First-principles data

MACE-MPA-0 (machine-learned potential) gives Sr<sub>2</sub>Al<sub>2</sub>O<sub>5</sub> (space group Immm, orthorhombic) a mean atomic volume of 20.3 Å^3/atom.
GGA-PBEsol predicts that Sn<sub>2</sub>Te<sub>3</sub> (space group P1, triclinic) has a mean atomic volume of 30.6 Å^3/atom.
EAM (force field) gives AuAl8 (space group I4/mmm) a mean atomic volume of 16.7 Å^3/atom.
GGA-PBEsol gives Mg2YSbO6 (space group R3) a mean atomic volume of 11.7 Å^3/atom.